GGA-PBEsol run on NbVRh4Sn2 [No. 65] (remark: not the ground state) finished: ΔH_f = -0.46 eV per atom
MACE-MPA-0 (machine-learned potential) run on Sr2LaFeO6 [No. 225] (remark: not the ground state) finished: cell volume per atom = 14.5 Å^3/atom